{"compound": "amorphous InGaZnO4", "system": "O atom (bonded to 1 In and 2 Ga; 2.92 Å from the defect) at an O vacancy holding one H (charge -1; as H on metal; the missing O was bonded to 1 In, 1 Ga and 1 Zn; nearest metals In at 1.9 Å, Ga at 2.1 Å, Zn at 2.1 Å, Ga at 2.8 Å and Ga at 3.2 Å)", "method": "HSE06 on r2SCAN geometries", "remark": "such values missed their lab check; a learned potential made the glass; it may ionize in a larger cell; metals trap two of the electrons, and in HSE06 such forms are almost never as stable as charge +1", "¹⁷O quadrupolar coupling constant C_Q [MHz]": 5.18}
{"compound": "amorphous phase of In-Ga-Zn-O with 3:1:2 cation stoichiometry", "system": "O atom (of a hydroxyl; neighbours In at 2.21 Å (which has 5 O), In at 2.26 Å (6 O), In at 2.37 Å (6 O); H at 0.966 Å; 0.97 Å from the defect) at interstitial H (charge +1; as a hydroxyl; nearest metals Ga at 2.7 Å, In at 2.8 Å, In at 2.8 Å, In at 2.8 Å and Zn at 2.9 Å)", "method": "LAK on r2SCAN geometries", "remark": "such values missed their lab check; a learned potential made the glass; includes a lasting rearrangement of the glass", "¹⁷O quadrupolar coupling constant C_Q [MHz]": -7.15, "quadrupolar asymmetry": 0.16}
{"compound": "amorphous In2O3", "system": "O atom (bonded to 4 In at 2.11 to 2.26 Å), defect-free, quenched sample 1", "method": "r2SCAN with semicore states", "remark": "such values missed their lab check; a learned potential made the glass", "¹⁷O quadrupolar coupling constant C_Q [MHz]": 1.70}
{"compound": "amorphous phase of In-Ga-Zn-O with 2:1:1 cation stoichiometry", "system": "O atom (bonded to 3 In; 3.86 Å from the defect) at interstitial H (charge -1; as a hydroxyl; nearest metals Zn at 2.4 Å, Zn at 2.5 Å, In at 2.6 Å, In at 2.8 Å and In at 3.0 Å)", "method": "HSE06 on r2SCAN geometries", "remark": "such values missed their lab check; a learned potential made the glass; metals trap two of the electrons, and in HSE06 such forms are almost never as stable as charge +1", "¹⁷O quadrupolar coupling constant C_Q [MHz]": 4.78}
{"compound": "amorphous phase of In-Ga-Zn-O with 1:2:1 cation stoichiometry", "system": "O atom (bonded to 2 In and 1 Ga at 1.86 to 2.13 Å) (the higher in coupling of 2 such), defect-free, quenched sample 4", "method": "r²SCAN", "remark": "such values missed their lab check; a learned potential made the glass", "¹⁷O quadrupolar coupling constant C_Q [MHz]": 6.67, "quadrupolar asymmetry": 0.01}
{"compound": "amorphous ternary oxide containing indium and gallium in a mole ratio of 3 to 1", "system": "O atom (bonded to 3 In; to 4 In without the defect; 3.50 Å from the defect) at interstitial H (charge +1; as a hydroxyl; nearest metals In at 2.7 Å, In at 2.8 Å, In at 2.8 Å, In at 3.0 Å and In at 3.0 Å)", "method": "r²SCAN", "remark": "such values missed their lab check; a learned potential made the glass; includes a lasting rearrangement of the glass", "¹⁷O quadrupolar coupling constant C_Q [MHz]": -3.80, "quadrupolar asymmetry": 0.66}